DFT results

Ti4NbCN4 [I4/mmm] by DFT-PBEsol -> lowest ω_opt(Γ) (< 0 if imaginary) 146.8 cm⁻¹
orthorhombic Pd6Al5 [Immm] by MEAM (force field) -> lowest ω_opt(Γ) (< 0 if imaginary) 77.09 cm⁻¹
trigonal ZrPd2O6 [P-31m] by SevenNet-l3i5 (machine-learned potential) -> lowest ω_opt(Γ) (< 0 if imaginary) 152.3 cm⁻¹
monoclinic Sc2AlNbO7 [Cm] by SevenNet-l3i5 (machine-learned potential) -> lowest ω_opt(Γ) (< 0 if imaginary) 91.29 cm⁻¹
orthorhombic LaRu2B2 [Fddd] by DFT-PBEsol -> lowest ω_opt(Γ) (< 0 if imaginary) 78.43 cm⁻¹
orthorhombic SrCaAuAl [Amm2] by DFT-PBEsol -> lowest ω_opt(Γ) (< 0 if imaginary) 81.54 cm⁻¹
Hf2ZrTi2S10 [C2/m] by SevenNet-0+D3(BJ) (machine-learned potential) -> lowest ω_opt(Γ) (< 0 if imaginary) 36.49 cm⁻¹
trigonal BaLa2Co [P-3m1] by DFT-PBEsol -> lowest ω_opt(Γ) (< 0 if imaginary) 32.68 cm⁻¹
rhombohedral HfTi6Sn4 [R-3m] by PET-OMat-S (machine-learned potential) -> lowest ω_opt(Γ) (< 0 if imaginary) 57.00 cm⁻¹
tetragonal MgSc5Pt4 [P4/mmm] by PET-MAD-S 1.6 (machine-learned potential) -> lowest ω_opt(Γ) (< 0 if imaginary) 43.66 cm⁻¹
tetragonal BaAlSiF [P4/nmm] by SevenNet-l3i5 (machine-learned potential) -> lowest ω_opt(Γ) (< 0 if imaginary) 65.67 cm⁻¹
rhombohedral Li4CaSb2 [R-3m] by DFT-PBEsol -> lowest ω_opt(Γ) (< 0 if imaginary) 68.43 cm⁻¹
monoclinic Au2Ga5 [C2/c] by DFT-r2SCAN -> lowest ω_opt(Γ) (< 0 if imaginary) -28.99 cm⁻¹
triclinic Sc3AuO6 [P-1] by DFT-PBEsol -> lowest ω_opt(Γ) (< 0 if imaginary) 125.6 cm⁻¹
TiNiCu2 [P4/nmm] by PET-OMat-S (machine-learned potential) -> lowest ω_opt(Γ) (< 0 if imaginary) 89.39 cm⁻¹
orthorhombic YMoN3 [Ama2] by PET-OMat-S (machine-learned potential) -> lowest ω_opt(Γ) (< 0 if imaginary) 73.74 cm⁻¹
orthorhombic CoPd3Ni3 [Imm2] by EAM (force field) -> lowest ω_opt(Γ) (< 0 if imaginary) 56.53 cm⁻¹
tetragonal Ta3Mo2Fe [P4/mmm] by EAM (force field) -> lowest ω_opt(Γ) (< 0 if imaginary) 77.05 cm⁻¹
orthorhombic CsRbTlSb [Imm2] by DFT-PBEsol -> lowest ω_opt(Γ) (< 0 if imaginary) 36.12 cm⁻¹
orthorhombic HfPd6Zn5 [Cmmm] by DFT-PBEsol -> lowest ω_opt(Γ) (< 0 if imaginary) 87.81 cm⁻¹
tetragonal TaIr2Cu [I4/mmm] by PET-MAD-S 1.6 (machine-learned potential) -> lowest ω_opt(Γ) (< 0 if imaginary) 129.3 cm⁻¹
monoclinic Al5As2Sb3 [Cm] by PET-OMat-S (machine-learned potential) -> lowest ω_opt(Γ) (< 0 if imaginary) 58.05 cm⁻¹
tetragonal Y2RhAl4Ge2 [I4/mmm] by SevenNet-0 (machine-learned potential) -> lowest ω_opt(Γ) (< 0 if imaginary) 60.88 cm⁻¹
cubic PdSbF6 [Fm-3m] by DFT-PBEsol -> lowest ω_opt(Γ) (< 0 if imaginary) 39.54 cm⁻¹